Computed values

| formula | system | method | mean lateral stress (at the highest normal stress, tension positive) [GPa] | shear stress on the boundary plane (at the highest normal stress) [GPa] |
|---|---|---|---|---|
| interstitial H at the Σ5 (310)[001] symmetric tilt grain boundary in bcc Mo | one H atom per 0.31 nm² of GB area, tension normal to the GB at 0 K, lateral lattice parameters fixed, 52-site bicrystal, minimum width 5.2 Å, GB spacing 13 Å | r²SCAN | 14.5 | 0.5 |